SOGGA predicts that SnB2TiO6 in R-3 (remark: without LO-TO splitting) has a highest optical phonon frequency at Γ of 1210 cm^-1.
MACE-MPA-0 (machine-learned potential) gives ScHfRuCu in F-43m (remark: without LO-TO splitting) a highest optical phonon frequency at Γ of 210 cm^-1.
PBEsol predicts that MgZn2Ge3 in Cmmm (remark: without LO-TO splitting) has a highest optical phonon frequency at Γ of 222 cm^-1.
r2SCAN predicts that CsKPdO2 in C2/m (at the lattice parameters of KRbPdO2) (remark: without LO-TO splitting) has a highest optical phonon frequency at Γ of 536 cm^-1.
PBEsol gives Li2SnGeSe3S in Cm ((100) biaxial strain, ε = +0.8%) (remark: without LO-TO splitting) a highest optical phonon frequency at Γ of 362 cm^-1.
HSE06 gives Cu3As in Pm-3m (remark: without LO-TO splitting) a highest optical phonon frequency at Γ of 320 cm^-1.
PBEsol gives Ca6InGaO2 in Fm-3m (remark: without LO-TO splitting) a highest optical phonon frequency at Γ of 334 cm^-1.
MACE-MPA-0 (machine-learned potential) gives NaAgMgSnS4 in I-4 (remark: without LO-TO splitting) a highest optical phonon frequency at Γ of 308 cm^-1.
PBEsol gives InB3P3Sb in P3m1 (remark: without LO-TO splitting) a highest optical phonon frequency at Γ of 737 cm^-1.
PBEsol predicts that Cd8Se3Te5 in P3m1 (remark: without LO-TO splitting) has a highest optical phonon frequency at Γ of 190 cm^-1.
SevenNet-l3i5 (machine-learned potential) predicts that SrAgO2 in P4/mmm (remark: without LO-TO splitting) has a highest optical phonon frequency at Γ of 529 cm^-1.
MACE-MPA-0 (machine-learned potential) gives Nb2SbAu9 in P-3m1 (remark: doubtful: it relaxed to a cell whose proportions differ from the given one's by over 8%; without LO-TO splitting) a highest optical phonon frequency at Γ of 138 cm^-1.
PBEsol predicts that Ru3CuAl2 in P3m1 (remark: without LO-TO splitting) has a highest optical phonon frequency at Γ of 360 cm^-1.
PBEsol gives Zr2Se in P63/mmc (+1% biaxial strain in the (11-20) plane) (remark: without LO-TO splitting) a highest optical phonon frequency at Γ of 239 cm^-1.
r2SCAN predicts that Sr2Cu in Pnnm (at the lattice parameters of Sr2Au) (remark: without LO-TO splitting) has a highest optical phonon frequency at Γ of 128 cm^-1.
r2SCAN gives Mn3AuN in Pm-3m (remark: not the ground state; without LO-TO splitting) a highest optical phonon frequency at Γ of 598 cm^-1.